Simulation summary

Calculations on a Sb_Zn center in zinc telluride (charge state +1) with r2SCAN yield a direction-independent on-site spring constant k of antimony of 6.5 eV/Å².